| crystal | symmetry | functional | calculated band gap [eV] |
|---|---|---|---|
| NiAl2 | P2_1/m, No. 11 | HISS | 0.00 |